Calculated properties

- cubic SrTiO3 [Pm-3m], using the BaTiO3 cell parameters: PBE average nearest-neighbour interatomic distance 2.184 Å, average distance from the Sr site to its 12 nearest neighbors 2.852 Å
- orthorhombic ZrTiV2O8 [C222], ε_[100] = -1.5%, uniaxial: PBEsol a-axis length 5.275 Å, unit cell dimension b 9.807 Å, cell parameter along the c axis 5.402 Å, mass per unit volume 4.384 g/cm3, average nearest-neighbour interatomic distance 1.912 Å, shortest V nearest-neighbour distance 1.904 Å